Crystal  System  Functional  Remark  Result
AlN in non-crystalline form  reaction Al-N + H2S → Al-SH + H-N of one molecule with one Al-N bond, at one 1.81 Å bond picked for a low transition state and for a low product, with the attacked Al bonded to 4 N, and the leaving N to 4 Al at angles of 86°, 109° and 126° to the bond  rev-vdW-DF2 on r²SCAN+rVV10 geometries  barely checked against measurements; a learned potential made the glass; other bonds change too; probably about 0.2 eV too low, to judge by coupled cluster on molecules; the search is unsure in glasses with a metal; the attacked bond doesn't fully break  transition-state energy (relative to the free gas and the empty glass) 1.84 eV; activation barrier (from the molecule's lowest state beside the bond) 0.59 eV
amorphous sp²-bonded BN  reaction B-N + H2S → B-SH + H-N of one molecule with one B-N bond, at one 1.42 Å bond picked as typical, with the attacked B bonded to 3 N, and the leaving N to 3 B at angles of 102° and 115° to the bond  rev-vdW-DF2 on r²SCAN+rVV10 geometries  barely checked against measurements; the glass is a bond-switching model; probably about 0.2 eV too low, to judge by coupled cluster on molecules; the attacked bond doesn't fully break  transition-state energy (relative to the free gas and the empty glass) 1.70 eV; activation barrier (from the molecule's lowest state beside the bond) 1.65 eV
amorphous SiO_x (x = 1.75) in a supercell of composition Si40O70  reaction Si-Si + NH3 → Si-NH2 + H-Si of one molecule with one Si-Si bond, one bond selected for low TS energy, r = 2.37 Å, CN(attacked Si) = 2 O + 2 Si, CN(leaving Si) = 3 O + 1 Si, angles to the bond at the leaving atom 103°, 112° and 117°  r²SCAN on r²SCAN+rVV10 geometries  barely checked against measurements; the glass is a bond-switching model; other bonds change too; probably about 0.2 eV too low, to judge by coupled cluster on molecules  transition-state energy (relative to the free gas and the empty glass) 2.32 eV; activation barrier (from the molecule's lowest state beside the bond) 2.53 eV
amorphous WO3  reaction W-O + HF → W-F + H-O of one molecule with one W-O bond, at one 1.94 Å bond picked as typical, with the attacked W bonded to 6 O, and the leaving O to 2 W at an angle of 121° to the bond  PBE0-D3(BJ) on r²SCAN+rVV10 geometries  barely checked against measurements; a learned potential made the glass; its cells are open ones, with large voids; probably about 0.2 eV too low, to judge by coupled cluster on molecules; the search is unsure in glasses with a metal; the attacked bond doesn't fully break  transition-state energy (relative to the free gas and the empty glass) 0.82 eV; activation barrier (from the molecule's lowest state beside the bond) 1.11 eV
a-SiC:H with 42 at.% H (modeled as Si40C44H60)  reaction Si-H + HBr → Si-Br + H2 of one molecule with one Si-H bond, attacked Si[1H, 1C, 2Si] on a typical 1.48 Å bond, leaving H[1Si]  r²SCAN on r²SCAN+rVV10 geometries  barely checked against measurements; the glass is a bond-switching model; probably about 0.2 eV too low, to judge by coupled cluster on molecules; the highest of 2 saddles; includes a lasting rearrangement of the glass; a higher saddle may lie on the way  transition-state energy (relative to the free gas and the empty glass) 2.13 eV
hybrid organosilica glass (SiCOH) with CH2 substituted for one in four bridging oxygens (simulation cell Si32C16O48H32)  reaction Si-O + H2S → Si-SH + H-O of one molecule with one Si-O bond, one bond selected for low E_TS, r = 1.63 Å, θ(Si–O–Si) = 138°, nearest neighbors of attacked Si: 3 O and 1 C, of leaving O: 2 Si  r²SCAN on r²SCAN+rVV10 geometries  barely checked against measurements; the glass is a bond-switching model; probably about 0.2 eV too low, to judge by coupled cluster on molecules  transition-state energy (relative to the free gas and the empty glass) 1.81 eV; activation barrier (from the molecule's lowest state beside the bond) 1.98 eV
α-cristobalite SiO2 cut along the (101) plane and hydroxylated to 4.9 Q³ Si–OH groups per nm²  etch step (*NH)SiF(CH3)2 + HF(g) + NH3(g) → *NH2 + NH3(g) + SiF2(CH3)2(g) (HF breaking the last Si-N back bond, with NH3 as the proton's relay), supercell cross-section 1.63 nm²  HSE06-D3(BJ)//r²SCAN+rVV10 with a ωB97M-V cluster correction  r2SCAN+rVV10 missed its lab check on barriers; a higher saddle may lie on the way  transition-state energy (relative to the separated reactants) -0.88 eV; reverse barrier (from the adsorbed products) 0.35 eV
GeSe2 in non-crystalline form  reaction Ge-Se + NH3 → Ge-NH2 + H-Se of one molecule with one Ge-Se bond, a single typical 2.35 Å bond between the attacked Ge (bound to 4 Se) and the leaving Se (bound to 2 Ge, bond angle 107°)  PBE0-D3(BJ) on r²SCAN+rVV10 geometries  barely checked against measurements; a learned potential made the glass; probably about 0.2 eV too low, to judge by coupled cluster on molecules; the highest of 2 saddles  transition-state energy (relative to the free gas and the empty glass) 1.24 eV; activation barrier (from the molecule's lowest state beside the bond) 1.40 eV
amorphous LaAlO3  reaction Al-O + CH3OH → Al-OCH3 + H-O of one molecule with one Al-O bond, at one 1.72 Å bond picked for a low transition state, with the attacked Al bonded to 4 O, and the leaving O to 1 Al and 2 La at angles of 103° and 143° to the bond  r²SCAN on r²SCAN+rVV10 geometries  barely checked against measurements; a learned potential made the glass; other bonds change too; probably about 0.2 eV too low, to judge by coupled cluster on molecules; the search is unsure in glasses with a metal; the attacked bond doesn't fully break; a higher saddle may lie on the way  transition-state energy (relative to the free gas and the empty glass) 1.16 eV
silicon-rich hydrogenated amorphous silicon nitride (SiN:H) with 13% H (modelled as Si52N56H16)  reaction Si-H + H2 → Si-H + H2 of one molecule with one Si-H bond, at one 1.48 Å bond picked as typical, with the attacked Si bonded to 1 H and 3 N, and the leaving H to 1 Si  PBE0-D3(BJ) on r²SCAN+rVV10 geometries  barely checked against measurements; the glass is a bond-switching model; other bonds change too; probably about 0.2 eV too low, to judge by coupled cluster on molecules  transition-state energy (relative to the free gas and the empty glass) 2.38 eV; activation barrier (from the molecule's lowest state beside the bond) 2.53 eV
La2Si2O7 in non-crystalline form  reaction Si-O + CH3OH → Si-OCH3 + H-O of one molecule with one Si-O bond, lowest among the bonds of this kind examined  PBE0-D3(BJ) on r²SCAN+rVV10 geometries  barely checked against measurements; a learned potential made the glass; probably about 0.2 eV too low, to judge by coupled cluster on molecules; the search is unsure in glasses with a metal; the molecule may have easier ways to react  transition-state energy (relative to the free gas and the empty glass) 0.08 eV
As2Se3 in non-crystalline form  reaction As-Se + H2 → As-H + H-Se of one molecule with one As-Se bond, single reaction site picked for a low TS: breaking bond 2.44 Å, first shell of attacked As 3 Se, first shell of leaving Se 2 As, angle at leaving atom 84°  r²SCAN+rVV10  barely checked against measurements; a learned potential made the glass; other bonds change too; probably about 0.2 eV too low, to judge by coupled cluster on molecules  transition-state energy (relative to the free gas and the empty glass) 1.10 eV; activation barrier (from the molecule's lowest state beside the bond) 0.87 eV
borophosphosilicate glass (Si28B6P4O75, B:P:Si = 3:2:14)  reaction B-O + H2S → B-SH + H-O of one molecule with one B-O bond, lowest among the bonds of this kind examined  rev-vdW-DF2 on r²SCAN+rVV10 geometries  barely checked against measurements; the glass is a bond-switching model; probably about 0.2 eV too low, to judge by coupled cluster on molecules; the attacked bond doesn't fully break; a higher saddle may lie on the way  transition-state energy (relative to the free gas and the empty glass) 0.99 eV
beta-Si3N4 (0001) surface, 6.0 NH2/nm² + 6.0 NH/nm²  reaction N-SiH(NMe2)2* + NH2 → N-SiH(NH2)(NMe2)* + NMe2 (ligand's substitution by a radical; following N-H* + SiH(NMe2)3 → N-SiH(NMe2)2* + HNMe2; the grafted Si is bonded to one NH of the surface), periodic surface cell, 1.50 nm²  RPBE//r²SCAN+rVV10  not checked against measurements; a barrierless path may exist  transition-state energy (relative to the separated reactants) 0.34 eV; reverse barrier (from the adsorbed products) 1.30 eV
(111) surface of diamond covered with hydrogen except at the reaction site  reaction PH3(g) → PH2* + H* (dissociative adsorption) at two neighbouring top atoms (bare C and bare C), periodic surface cell, 0.88 nm²  ωB97M-V//r²SCAN+rVV10  r2SCAN+rVV10 missed its lab check on barriers; a spin crossing wasn't calculated; a structure isn't fully relaxed; its electronic state is in doubt  transition-state energy (relative to the separated reactants) -0.17 eV
InGaZnO4 in non-crystalline form  reaction Ga-O + NH3 → Ga-NH2 + H-O of one molecule with one Ga-O bond, for cleavage of one typical Ga–O bond of length 1.84 Å, Ga center bound to 4 O, departing O bound to 2 Ga and 1 Zn, angles at O of 118° and 122° to the bond  PBE0-D3(BJ) on r²SCAN+rVV10 geometries  barely checked against measurements; a learned potential made the glass; other bonds change too; probably about 0.2 eV too low, to judge by coupled cluster on molecules; the search is unsure in glasses with a metal; the attacked bond doesn't fully break  transition-state energy (relative to the free gas and the empty glass) 2.21 eV